{"compound": "CoBr2·6H2O", "space_group": "C2/m", "method": "r2SCAN+U+rVV10", "number of electrons in occupied 3d states per Co atom": 7.2, "occupied Co 3d band centre relative to the VBM [eV]": -2.30, "number of electrons in occupied 2p states per O atom": 5.0, "occupied O 2p band centre relative to the VBM [eV]": -4.77, "number of electrons in occupied 1s states per H atom": 0.4, "occupied H 1s band centre relative to the VBM [eV]": -7.50}
{"compound": "Bi2CeLi", "space_group": "P4/nmm", "method": "r2SCAN+rVV10", "Drude plasma energy ħΩ_p [eV]": 3.33, "RMS Fermi velocity [×10⁵ m/s]": 4.65, "interconnect figure of merit ρλ [×10⁻¹⁶ Ω m²]": 28.4, "min. plasma freq. [eV]": 1.32, "maximum plasma frequency [eV]": 3.97, "ρλ product along the best axis [×10⁻¹⁶ Ω m²]": 21.8}